PBEsol gives Y2HfP3 [I4/mmm] a minimum optical phonon frequency ω_min at the Γ point (imaginary modes negative) of 88.28 cm⁻¹.
r²SCAN gives MnCo2Al3 [P4/mmm] (remark: doubtful) a minimum optical phonon frequency ω_min at the Γ point (imaginary modes negative) of 165.7 cm⁻¹.
PBEsol predicts that ZrRhAg2 [I4/mmm] has a minimum optical phonon frequency ω_min at the Γ point (imaginary modes negative) of 117.9 cm⁻¹.
PBEsol gives Ni3Sn2 [R-3m] a minimum optical phonon frequency ω_min at the Γ point (imaginary modes negative) of 89.77 cm⁻¹.
PBEsol predicts that TiVS3 [P21/m] has a minimum optical phonon frequency ω_min at the Γ point (imaginary modes negative) of 146.6 cm⁻¹.
PBEsol predicts that ScHf4Zn5 [P4/mmm] has a minimum optical phonon frequency ω_min at the Γ point (imaginary modes negative) of 52.69 cm⁻¹.
PET-OMAD-S (machine-learned potential) gives Nb8W [I4/mmm] a minimum optical phonon frequency ω_min at the Γ point (imaginary modes negative) of 100.3 cm⁻¹.
PBEsol gives La2Pd2Te [P4/mbm] a minimum optical phonon frequency ω_min at the Γ point (imaginary modes negative) of 45.14 cm⁻¹.
PBEsol predicts that InGa2B2P5 [R3m] has a minimum optical phonon frequency ω_min at the Γ point (imaginary modes negative) of 49.93 cm⁻¹.
PBEsol gives YRh2Sn [P63/mmc] a minimum optical phonon frequency ω_min at the Γ point (imaginary modes negative) of 61.04 cm⁻¹.
PBEsol predicts that Hf4VN4 [I4/m] has a minimum optical phonon frequency ω_min at the Γ point (imaginary modes negative) of 132.2 cm⁻¹.
MACE-MPA-0 (machine-learned potential) predicts that HfTa2Al2 [P4/mbm] has a minimum optical phonon frequency ω_min at the Γ point (imaginary modes negative) of 59.08 cm⁻¹.
PET-OMAD-S (machine-learned potential) gives YHf4Ru5 [P4/mmm] a minimum optical phonon frequency ω_min at the Γ point (imaginary modes negative) of 43.52 cm⁻¹.
PBEsol gives TiPtO4 [I41md] a minimum optical phonon frequency ω_min at the Γ point (imaginary modes negative) of 101.4 cm⁻¹.
PBEsol gives Ti4CuAl3 [R3m] a minimum optical phonon frequency ω_min at the Γ point (imaginary modes negative) of 48.43 cm⁻¹.
PET-OMat-S (machine-learned potential) predicts that WIrO4 [Cmmm] (remark: doubtful: it relaxed to a cell whose proportions differ from the given one's by over 8%) has a minimum optical phonon frequency ω_min at the Γ point (imaginary modes negative) of 134.9 cm⁻¹.
MACE-MPA-0 (machine-learned potential) gives Ca2YAu2AgIn3 [Amm2] a minimum optical phonon frequency ω_min at the Γ point (imaginary modes negative) of 56.94 cm⁻¹.
MACE-MPA-0 (machine-learned potential) gives Pb2CdSe2Te [Immm] a minimum optical phonon frequency ω_min at the Γ point (imaginary modes negative) of 32.03 cm⁻¹.
PET-OMAD-S (machine-learned potential) predicts that ZrRhAu [I4mm] has a minimum optical phonon frequency ω_min at the Γ point (imaginary modes negative) of 112.0 cm⁻¹.
PET-OMat-S (machine-learned potential) predicts that Ba2Cu4Zn5 [C2/m] has a minimum optical phonon frequency ω_min at the Γ point (imaginary modes negative) of 52.83 cm⁻¹.
r²SCAN predicts that magnesium selenate [I-4] has a minimum optical phonon frequency ω_min at the Γ point (imaginary modes negative) of 99.86 cm⁻¹.
PBEsol gives SrMgAu2Zn2 [P-3m1] a minimum optical phonon frequency ω_min at the Γ point (imaginary modes negative) of 51.85 cm⁻¹.
PBEsol predicts that Ta2NbW5 [I4/mmm] has a minimum optical phonon frequency ω_min at the Γ point (imaginary modes negative) of 126.4 cm⁻¹.
PBEsol gives In2SnMoO8 [Cmmm] a minimum optical phonon frequency ω_min at the Γ point (imaginary modes negative) of -48.77 cm⁻¹.
PET-MAD-S 1.6 (machine-learned potential) predicts that Y5PdTe4 [I4/m] has a minimum optical phonon frequency ω_min at the Γ point (imaginary modes negative) of 48.97 cm⁻¹.
PBEsol predicts that SrIrSi [P4/nmm] has a minimum optical phonon frequency ω_min at the Γ point (imaginary modes negative) of 102.7 cm⁻¹.
PBEsol predicts that NbVMo2B4 [Amm2] has a minimum optical phonon frequency ω_min at the Γ point (imaginary modes negative) of 212.5 cm⁻¹.
PBEsol predicts that Hf2AlN [R-3m] has a minimum optical phonon frequency ω_min at the Γ point (imaginary modes negative) of 105.0 cm⁻¹.
PBEsol predicts that ScVAu4 [P4/mmm] has a minimum optical phonon frequency ω_min at the Γ point (imaginary modes negative) of 67.94 cm⁻¹.
PBEsol predicts that MgLaPt4Al2 [R-3m] has a minimum optical phonon frequency ω_min at the Γ point (imaginary modes negative) of 63.13 cm⁻¹.
PBEsol gives KPtO6I [P312] a minimum optical phonon frequency ω_min at the Γ point (imaginary modes negative) of 102.4 cm⁻¹.
SevenNet-l3i5 (machine-learned potential) predicts that Mg2Cd2ZnS5 [Cm] has a minimum optical phonon frequency ω_min at the Γ point (imaginary modes negative) of 46.96 cm⁻¹.